When trigonal BaTlAs (11-20) (space group P3m1, No. 156) (slab thickness = 11.5 Å) is calculated with GGA-PBEsol, the electron affinity is 3.04 eV.

We ran r2SCAN+rVV10 on monoclinic Ca2CoTeO6 (010) (space group P21/c, No. 14) (slab thickness = 11.2 Å) and found that its electron affinity is 4.71 eV.

When monoclinic TlHfS2F (100) (space group P21/m, No. 11) (slab thickness = 15.0 Å) is calculated with DFT-LDA, the electron affinity is 4.78 eV.

We ran GGA-PBEsol on dittmarite-type KH2MnPO5 (100) (slab thickness = 5.7 Å) (remark: not the ground state) and found that its electron affinity is 2.41 eV.